## Ba2NAt (R-3m)
HSE06 results
calculated least direct gap: 1.96 eV
calculated band gap with spin-orbit coupling: 1.95 eV
calculated least direct gap with spin-orbit coupling: 1.95 eV

## EuOsIrSi$_{2}$ (#119)
r2SCAN results
electrons per atom (filled shells, Ir 5d): 8.1
band centre from the Fermi level (filled shells, Ir 5d): -3.40 eV
electrons per atom (filled shells, Si 3p): 2.7
band centre from the Fermi level (filled shells, Si 3p): -3.98 eV